Simulation summary

HSE06 hybrid DFT gives Ta$_{6}$VCrMn$_{8}$ [I4/mmm, No. 139] a bulk modulus K of 259 GPa.
PET-OMat-S (machine-learned potential) predicts that Ti2CoAl5 [P4/mmm] has a bulk modulus K of 117 GPa.
rVV10 predicts that C$_{6}$H$_{18}$Si$_{2}$Po [C2/c, No. 15] has a bulk modulus K of 10 GPa.
PET-OMat-S (machine-learned potential) predicts that In$_{4}$P$_{2}$AsSb [Pmm2, No. 25] has a bulk modulus K of 48 GPa.
PET-OMat-S (machine-learned potential) predicts that Zr$_{2}$Ti$_{3}$Ge$_{4}$ [P2$_{1}$/c, No. 14] has a bulk modulus K of 127 GPa.
HSE06 hybrid DFT predicts that Al2TaC2 [Immm] has a bulk modulus K of 197 GPa.
SevenNet-0 (machine-learned potential) predicts that MnPd$_{2}$ [C2/m, No. 12] has a bulk modulus K of 107 GPa.
r2SCAN meta-GGA predicts that VRe$_{7}$ [P4/mmm, No. 123] has a bulk modulus K of 363 GPa.
PET-MAD-S 1.6 (machine-learned potential) predicts that BaSr$_{4}$O$_{5}$ [C2/m, No. 12] has a bulk modulus K of 87 GPa.
r2SCAN meta-GGA gives Ni8Sn3 [C2/m] a bulk modulus K of 177 GPa.
SevenNet-0 (machine-learned potential) predicts that Cs$_{2}$NaP [P6$_{3}$/mmc, No. 194] (at the lattice parameters of Rb$_{2}$NaP) has a bulk modulus K of 21 GPa.
SevenNet-0 (machine-learned potential) gives IrCu15 [P-6m2] a bulk modulus K of 148 GPa.
r2SCAN meta-GGA gives Y$_{2}$TaNbPb$_{2}$ [P$\bar{4}$m2, No. 115] a bulk modulus K of 95 GPa.
PET-OMat-S (machine-learned potential) gives MnRb₃H₆ [Fm3̄m] a bulk modulus K of 21 GPa.
PET-OMat-S (machine-learned potential) predicts that AlRuNi$_{2}$C [P4/mmm, No. 123] has a bulk modulus K of 215 GPa.
SevenNet-0 (machine-learned potential) gives HfNbO4 [Pc] a bulk modulus K of 181 GPa.
BEEF-vdW gives elpasolite Cs$_{2}$NaInBr$_{6}$ a bulk modulus K of 15 GPa.
DFT (PBEsol) gives MnCo$_{4}$Al$_{2}$Ga [Pmmm, No. 47] a bulk modulus K of 199 GPa.
r²SCAN+rVV10 predicts that Sn3Cl8 [P21/c] has a bulk modulus K of 18 GPa.
PET-OMat-S (machine-learned potential) gives CsNiS$_{2}$ [Immm, No. 71] a bulk modulus K of 16 GPa.
PET-OMAD-S (machine-learned potential) predicts that Zr$_{5}$MoSi$_{4}$ [P4/m, No. 83] has a bulk modulus K of 139 GPa.
r2SCAN meta-GGA predicts that VMnCoPt [Pmmm, No. 47] (remark: doubtful) has a bulk modulus K of 162 GPa.
HSE03 gives TaCu [Cmcm, No. 63] a bulk modulus K of 171 GPa.
HSE06 hybrid DFT predicts that Zr$_{2}$NbMn$_{2}$ [Immm, No. 71] has a bulk modulus K of 156 GPa.